Simulation summary

- cubic Laves phase SrPd₂ (#227): GGA-PBEsol E_form -0.61 eV atom⁻¹